Computed values

Within r2SCAN, IrMgSrGe₂ in I4̄m2 is found to have an ε″ (interband, 3 eV) of 11 and an ε″ (interband, 5 eV) of 8.4. Au₃PdSc₄ in Pmmm was studied in r2SCAN, where its ε″ (interband, 3 eV) equals 6.6 and its ε″ (interband, 5 eV) equals 8.8. Zn₃PtZr₄ in Pmm2 was studied in r2SCAN, where its ε″ (interband, 0.5 eV) equals 89, its ε″ (interband, 0.75 eV) equals 55, its ε″ (interband, 1 eV) equals 37, its ε″ (interband, 1.25 eV) equals 28, its ε″ (interband, 1.5 eV) equals 21 and its ε″ (interband, 2 eV) equals 15. Within r2SCAN, Sn₅Rh₄ in Fmmm is found to have an ε″ (interband, 0.5 eV) of 55, an ε″ (interband, 0.75 eV) of 39, an ε″ (interband, 1 eV) of 31, an ε″ (interband, 1.25 eV) of 26, an ε″ (interband, 1.5 eV) of 29 and an ε″ (interband, 2 eV) of 21. Cu₄FeSc₅ in P4/mmm was studied in r2SCAN, where its ε″ (interband, 0.5 eV) equals 78, its ε″ (interband, 0.75 eV) equals 34, its ε″ (interband, 1 eV) equals 15, its ε″ (interband, 1.25 eV) equals 12, its ε″ (interband, 1.5 eV) equals 8.4 and its ε″ (interband, 2 eV) equals 7.7. SnGaHf in Cmcm was studied in r2SCAN, where its ε″ (interband, 0.5 eV) equals 28, its ε″ (interband, 0.75 eV) equals 19, its ε″ (interband, 1 eV) equals 21, its ε″ (interband, 1.25 eV) equals 26, its ε″ (interband, 1.5 eV) equals 23 and its ε″ (interband, 2 eV) equals 30. Within r2SCAN, MoNiIr in P21/m is found to have an ε″ (interband, 0.5 eV) of 78, an ε″ (interband, 0.75 eV) of 62, an ε″ (interband, 1 eV) of 50, an ε″ (interband, 1.25 eV) of 49, an ε″ (interband, 1.5 eV) of 46 and an ε″ (interband, 2 eV) of 40. Mn₂V₆Ti in C2/m was studied in r2SCAN, where its ε″ (interband, 0.5 eV) equals 82, its ε″ (interband, 0.75 eV) equals 52, its ε″ (interband, 1 eV) equals 38, its ε″ (interband, 1.25 eV) equals 37, its ε″ (interband, 1.5 eV) equals 33 and its ε″ (interband, 2 eV) equals 33. Within r2SCAN, CuZrMg₁₄ in Amm2 is found to have an ε″ (interband, 0.5 eV) of 144, an ε″ (interband, 0.75 eV) of 94, an ε″ (interband, 1 eV) of 75, an ε″ (interband, 1.25 eV) of 56, an ε″ (interband, 1.5 eV) of 38 and an ε″ (interband, 2 eV) of 19. Li4EuN2 in I41/amd was studied in r2SCAN, where its ε″ (interband, 3 eV) equals 3.5 and its ε″ (interband, 5 eV) equals 4.4. V₄Si₂CN in P3̄m1 was studied in r2SCAN, where its ε″ (interband, 3 eV) equals 14 and its ε″ (interband, 5 eV) equals 13. Al₃In₄MgBa₂ in P4̄m2 was studied in r2SCAN, where its ε″ (interband, 0.5 eV) equals 42, its ε″ (interband, 0.75 eV) equals 28, its ε″ (interband, 1 eV) equals 25, its ε″ (interband, 1.25 eV) equals 22, its ε″ (interband, 1.5 eV) equals 25 and its ε″ (interband, 2 eV) equals 27.